DFT results

orthorhombic PdSi | DFT-PBE | longest center-to-vertex distance in the Pd coordination polyhedron 2.927 Å
Co8PdRu (P2/m), -3% (010) biaxial strain | DFT-PBEsol | longest center-to-vertex distance in the Pd coordination polyhedron 2.589 Å | out-of-plane strain ε_⊥ for the (010) orientation 2.334 %
Au3PdSn2 (C2/m), +1.5% (001) biaxial strain | DFT-PBE | longest center-to-vertex distance in the Pd coordination polyhedron 3.521 Å | out-of-plane strain ε_⊥ for the (001) orientation -1.913 %
Fe2MnNi6Pd3 (Pm), uniaxial [001] strain of -1.5% | DFT-PBEsol | longest center-to-vertex distance in the Pd coordination polyhedron 2.654 Å | average lateral strain 0.515 %
ordered Pd2Ge0.5Si0.5 (C2/m), -3.6% (001) biaxial strain | DFT-PBEsol | longest center-to-vertex distance in the Pd coordination polyhedron 3.153 Å | out-of-plane strain ε_⊥ for the (001) orientation 5.214 %
GeNi3PdSi (Pmma), at a pressure of 3 GPa | DFT-PBE | longest center-to-vertex distance in the Pd coordination polyhedron 2.795 Å | volume strain ε_V -1.679 %
NiPdZn2 (Pmmm) | DFT-PBE | longest center-to-vertex distance in the Pd coordination polyhedron 2.829 Å
PdAuSn8 (C222), -3% uniaxial strain along [010] | DFT (LDA) | longest center-to-vertex distance in the Pd coordination polyhedron 2.777 Å | average lateral strain 0.990 %
PdPt3Si4 (Pm), -1.6% (001) biaxial strain | DFT-PBE | longest center-to-vertex distance in the Pd coordination polyhedron 2.933 Å | out-of-plane strain ε_⊥ for the (001) orientation 1.589 %
BrClPd (Cc), uniaxial [100] strain of +1% | rev-vdW-DF2 | longest center-to-vertex distance in the Pd coordination polyhedron 2.442 Å | average lateral strain -0.204 %
GeNi3PdSi3 (Pm), at a pressure of 8 GPa | DFT-PBE | longest center-to-vertex distance in the Pd coordination polyhedron 2.768 Å | volume strain ε_V -4.586 %
NiPdSi2 (Pmc21), uniaxial [001] strain of +2% | DFT-PBEsol | longest center-to-vertex distance in the Pd coordination polyhedron 2.836 Å | average lateral strain -0.746 %
PdRuZn2 (Pmm2), -0.5% (010) biaxial strain | DFT (LDA) | longest center-to-vertex distance in the Pd coordination polyhedron 2.759 Å | out-of-plane strain ε_⊥ for the (010) orientation 0.462 %
Co2PdPt3Si3 (Amm2), uniaxial [100] strain of +0.75% | DFT-PBEsol | longest center-to-vertex distance in the Pd coordination polyhedron 2.377 Å | average lateral strain -0.300 %
Au3Pd3Sn2 (Pmm2), -2.4% (001) biaxial strain | DFT (r2SCAN) | longest center-to-vertex distance in the Pd coordination polyhedron 3.109 Å | out-of-plane strain ε_⊥ for the (001) orientation 4.540 %
PdCdSi (Fmmm), at 4.5 GPa | DFT-PBEsol | longest center-to-vertex distance in the Pd coordination polyhedron 2.725 Å | volume strain ε_V -3.283 %
Co2Pd (Immm), +1.5% biaxial strain in the (001) plane | DFT-PBEsol | longest center-to-vertex distance in the Pd coordination polyhedron 2.628 Å | out-of-plane strain ε_⊥ for the (001) orientation -1.400 %
PdRb2Te2 (Immm) | DFT (LDA) | longest center-to-vertex distance in the Pd coordination polyhedron 2.610 Å
GePd2Pt2Si (Cm), uniaxial [010] strain of -1.2% | DFT (r2SCAN) | longest center-to-vertex distance in the Pd coordination polyhedron 3.160 Å | average lateral strain 0.521 %
PdSn (Pnma), -2% biaxial strain in the (100) plane | DFT (r2SCAN) | longest center-to-vertex distance in the Pd coordination polyhedron 3.257 Å | out-of-plane strain ε_⊥ for the (100) orientation 2.592 %
Pd2InAl3 (Fmm2) | DFT-PBEsol | longest center-to-vertex distance in the Pd coordination polyhedron 2.764 Å
Ni2PdIn3 (Cmmm), +2% biaxial strain in the (001) plane | DFT (r2SCAN) | longest center-to-vertex distance in the Pd coordination polyhedron 2.760 Å | out-of-plane strain ε_⊥ for the (001) orientation -1.260 %
CoPdGe2 (P21), -1% biaxial strain in the (001) plane | DFT-PBEsol | longest center-to-vertex distance in the Pd coordination polyhedron 3.020 Å | out-of-plane strain ε_⊥ for the (001) orientation 2.132 %
HfPdSe4 (P2/m), -3% (100) biaxial strain | rev-vdW-DF2 | longest center-to-vertex distance in the Pd coordination polyhedron 2.610 Å | out-of-plane strain ε_⊥ for the (100) orientation 4.105 %
KLaO3Pd (C2/m), +0.8% (010) biaxial strain | DFT-PBE | longest center-to-vertex distance in the Pd coordination polyhedron 2.098 Å | out-of-plane strain ε_⊥ for the (010) orientation -0.312 %
Ge2PdPt3Si2 (Pm), uniaxial [100] strain of +1.6% | DFT (r2SCAN) | longest center-to-vertex distance in the Pd coordination polyhedron 2.949 Å | average lateral strain -0.512 %
Mg4PdZn (C2/m), uniaxial [010] strain of +1% | DFT-PBE | longest center-to-vertex distance in the Pd coordination polyhedron 2.773 Å
Pd3NiGe2Si2 (Pm), +2% biaxial strain in the (001) plane | DFT-PBEsol | longest center-to-vertex distance in the Pd coordination polyhedron 2.961 Å | out-of-plane strain ε_⊥ for the (001) orientation -2.141 %
FeMnNi3Pd3 (Pmmm), at a pressure of 4.5 GPa | DFT-PBEsol | longest center-to-vertex distance in the Pd coordination polyhedron 2.674 Å | volume strain ε_V -2.131 %
CrO2Pd (C2/m), -1.5% (001) biaxial strain | DFT-PBE | longest center-to-vertex distance in the Pd coordination polyhedron 2.030 Å | out-of-plane strain ε_⊥ for the (001) orientation 0.830 %
CoPd2Ni3 (Amm2), -2.4% biaxial strain in the (001) plane | DFT-PBE | longest center-to-vertex distance in the Pd coordination polyhedron 2.682 Å | out-of-plane strain ε_⊥ for the (001) orientation 3.200 %
VPd3Ni2SiGe2 (Pm), +2.4% biaxial strain in the (001) plane | DFT-PBEsol | longest center-to-vertex distance in the Pd coordination polyhedron 3.133 Å | out-of-plane strain ε_⊥ for the (001) orientation -3.867 %